(001)-oriented Pd₅SbAs surface (space group P4/mmm), 2 Pd termination above As by DFT-r2SCAN => work function Φ 4.96 eV
La₄Bi₂S₉ (space group Pnma), bismuth-site vacancy, 4c position, (x, y, z) = (0.43, 0.25, 0.44), growth chemical potentials minimizing the defect's E_form by r²SCAN+rVV10 with HSE06 band edges (remark: further charges may be stable) => formation energy at the VBM for charge state +1 1.40 eV, formation energy at the VBM for charge state -1 2.80 eV, formation energy at the VBM for charge state -2 3.94 eV, formation energy at the VBM for charge state -3 4.71 eV
Ni₂O(PO₄) (space group I4₁/amd), (001)-oriented surface, half a plane of Ni termination above 2 O by DFT-r2SCAN => directionally averaged tensile surface stress 0.3 N/m
Na₂PtH₆ (space group Fm3̄m), platinum-on-sodium antisite defect by r²SCAN with HSE06 band edges => zero-phonon line energy E_ZPL for capture of an electron by the defect with charge +1 2.30 eV, relaxation energy E_rel (electron capture, initial charge +1) 1.08 eV, luminescence band maximum for radiative capture of an electron by the defect with charge +1 1.22 eV, luminescence band width at 300 K for capture of an electron by the defect with charge +1 0.78 eV
InP (space group F4̄3m), diffusion of indium-site boron via indium vacancies, zinc-blende, q = -3 by DFT-r2SCAN => energy barrier for three-dimensional migration 2.71 eV, maximum E_saddle among steps that move the dopant 2.71 eV
CsTlSnSe₂ (space group C2/m) by r²SCAN+rVV10 => atomic volume 36.0 Å³/atom
CdS (space group P6₃mc), cobalt replacing cadmium, 2b site (1/3, 2/3, 0.17) by r²SCAN+rVV10 with HSE06 band edges (remark: further charges may be stable) => luminescence band width at 300 K for capture of an electron by the defect with charge +1 0.25 eV
(100)-oriented Ba₄AgAuO₆ surface (space group Cmcm), O termination above O and 2 Ba, from the bulk band edges by DFT-HSE06 => conduction band minimum below the vacuum level 0.34 eV
InNbO₄ (space group C2/m), niobium self-interstitial by DFT-HSE06 => (+2/+1) level relative to the valence band maximum 3.51 eV, (+2/+1) level's depth below the conduction band minimum 1.54 eV, (+1/0) level relative to the valence band maximum 4.84 eV, (+1/0) level's depth below the conduction band minimum 0.21 eV
(011̄1)-oriented Rb₃Er(PO₄)₂ surface (space group P3̄m1), half a plane of Rb termination above O by DFT-r2SCAN => position of filled surface states above the valence band edge 0.47 eV, directionally averaged tensile surface stress 0.8 N/m
(001)-oriented La₂BiN surface (space group P4/nmm), La termination above Bi by r²SCAN+rVV10 => surface energy γ 0.45 J m⁻²
W7MoSe16 (space group P-6m2), Se on Mo's site, in the growth that favours it most by r²SCAN+rVV10 with HSE06 band edges => formation energy at the VBM for charge state +1 2.83 eV, formation energy at the VBM for charge state 0 2.91 eV, formation energy at the VBM for charge state -1 3.79 eV, formation energy at the VBM for charge state -2 5.14 eV
diamond-cubic Ge (space group Fd3̄m), interstitial hydrogen next to interstitial fluorine by DFT-HSE06 => binding energy Eb (positive if bound) for Fᵢ (q = -1) + Hᵢ (q = +1) -> (Fᵢ-Hᵢ) (q = 0) 0.87 eV
CaZn₂As₂ (space group P3̄m1), carbon replacing arsenic, defect formation energy minimized over growth conditions by r²SCAN with HSE06 band edges => formation energy at the VBM for charge state 0 2.65 eV, formation energy at the VBM for charge state -1 2.66 eV
(010)-oriented Ca₃YV₄O₁₂ surface (space group Pm), Ca₂O₂ termination above 2 O and, on the other side, 2 O termination above 2 V by DFT-r2SCAN => γ_avg 1.30 J m⁻², average tensile surface stress (τ11 + τ22)/2 1.2 N/m
C12H14N2NiO4 (space group C2/c), (10-1) surface, ending in half a plane of H over 0.5 H (out of C2H), half a plane of H, half a plane of N, half a plane of C, half a plane of CH, half a plane of H, half a plane of H, H, H, half a plane of CH, half a plane of C, half a plane of N, half a plane of H, C2H0.5 (out of C2H), O, half a plane of H and O by r²SCAN+rVV10 => displacement of surface hydrogen atoms away from the middle of the slab 0.08 angstrom